Simulation summary

We ran DFT (r2SCAN) on low-density amorphous InGaZnO4 (5.53 g/cm³) with one O atom replaced by N (where the removed O had bonds to Zn (1.82 Å), Ga (1.90 Å) and In (2.21 and 2.49 Å)) (remark: a learned potential made the glass; not checked against measurements, and a related check on crystals missed; a single hole may be bound too weakly; one site in one model; the holes would rather be in the valence band) and found that its donor ionization energy (0/+) is 1.57 eV and its transition level ε(0/+) measured from the VBM is -0.32 eV.